monoclinic ZrO2(-111) hydroxylated with 2.3 terminal and 2.3 bridging OH plus 2.3 H2O per nm², etch step *Zr + *OH + HF(g) + HF(g) → *Zr-F + HF(g) + H2O(g) (HF turning OH into H2O, with a second HF as the proton's relay), simulation box with 1.33 nm² in-plane area
functional: rev-vdW-DF2//r²SCAN+rVV10
remark: not checked against measurements; the product is barely a minimum
energy of reaction from infinitely separated reactants to surface-bound products prior to desorption: -1.60 eV
ΔE for desorbing both volatile reaction products: 1.13 eV

ligand-exchange pathway from SiF4 + BCl3 to SiClF3 + BCl2F in the gas phase
functional: transition-state theory with Eckart tunneling on ωB97M-V//ωB97X-D3(BJ)
remark: not checked against measurements
log10 k_HPL at 100 °C (k in cm³/molecule/s): -29.6
log10 k_HPL at 200 °C (k in cm³/molecule/s): -26.3
log10 k_HPL at 300 °C (k in cm³/molecule/s): -24.1
log10 k_HPL at 400 °C (k in cm³/molecule/s): -22.5

the reactant complex of the gas-phase abstraction Co(Me-amd)2 + H → Co(CH3NC(CH2)NCH3)(Me-amd) + H2, quintet; Me-amd: N,N'-dimethylacetamidinate
functional: ωB97X-D3(BJ)
relative entropy at 298 K and 1 bar (vs. separated reactants): -58.0 J/(mol K)
Hirshfeld partial charge summed over the first reactant's atoms: -0.03 e
net unpaired spin population on the atoms from the first reactant: 3.07

GaN, pair made of B at the Ga position and an interstitial F atom (B_Ga–F_i), charge 0, spin 1/2, about Cs symmetry, nucleus: Ga with 4 N at 1.90 to 1.96 Å, 4.41 Å from the atom with the most spin, mean of 2 alike
functional: PBEsol on HSE06 geometries
remark: the isotropic part lacks core polarization
isotropic hf interaction constant a of ⁶⁹Ga: 25.9 MHz
⁶⁹Ga anisotropic hyperfine parameter b (A∥ = a + 2b): 4.41 MHz

GaSb [F-43m], Cd on Ga's site at the Ga core of the 30° Shockley partial, Burgers vector 1/6⟨112⟩, line along ⟨110⟩, glide plane (111), core structure: glide set, with its core atoms paired along the line, one defect per 17.3 Å of line
functional: DFT (r2SCAN)
shortest bond length of Cd at the dislocation core in the -1 charge state: 2.79 Å
Loewdin partial charge of the cadmium atom at the dislocation core, for overall defect charge -1: 1.18 e
distance of the lowest-energy site from the dislocation core centre, charge state -1: 3.7 Å
excess Voronoi cell volume in the defect-free core at its preferred segregation site (charge state -1): 5.0 %

VSi2 [No. 180], free-standing (10-11) slab, 1.07 nm thick,, 23-atomic-layer slab with two Si-terminated surfaces, each cleaved 0.60 Å above the underlying Si layer
functional: DFT (r2SCAN)
remark: magnetic here, unlike the bulk, perhaps spuriously; functionals differ widely on its moments
Fermi-level DOS per atom: 0.531 states/(eV atom)

extra hydrogen atom in an interstitial position near the SiO2/SiC(1-100) boundary (4H polytype), 1.8 Å into the 4H-SiC from interface 2, bonded to 1 Si at charge +1, bonded to 1 Si at charge -1, Fermi level at the VBM of 4H-SiC, against H2 molecules
functional: HISS
remark: one site in one model; includes a wider rearrangement of the stack; involves a charge that breaks a bond of the interface's own; the defect moves or rebonds away from this site; not checked against measurements
defect formation energy E_f for q = 0: 1.19 eV
defect formation energy E_f for q = -1: 3.69 eV

F-43m phase of AlAs with Si-for-As substitution at 6.25% of the As positions (doping level 1.4×10²¹ cm⁻³), periodic dopants in the neutral charge state, lattice vectors of the r2SCAN-relaxed undoped host, spin-orbit effects omitted
functional: DFT (r2SCAN)
remark: not checked against measurements
doping-induced shift of the lowest sublevel of the split valence band edge: -0.501 eV
SW of the lowest VBM sublevel: 14 %
change in energy with doping of the next-to-lowest level arising from valence band edge splitting: 0.247 eV
spectral weight w of the second-lowest-lying state split from the VB edge: 85 %